The (100) surface of SnSi2CGe2 (Imm2) (7.5 Å film) was studied in DFT-LDA, where its workfunction equals 5.00 eV.